compound & system & method & calculated thin-slab bandgap (before the etch step, surface states included) [eV] & energy of the highest occupied state of the initial slab, referenced to vacuum [eV] & vacuum-aligned LUMO level of the starting slab [eV] & calculated E_gap (thin slab, incl. surface states, TS) [eV] & calculated electronic band gap of the product-adsorbed thin slab, with surface states included [eV] \\
\hline
α-quartz SiO2(10-10) with 7.6 vicinal silanols per nm² & etch step (*O)3SiF + H2O(g) → (*O)2SiF(OH) + *OH (H2O breaking the Si-O back bond), 1.31 nm² cell & HSE06-D3(BJ)//r2SCAN+rVV10 & 7.42 & -9.28 & -1.86 & 7.55 & 7.47 \\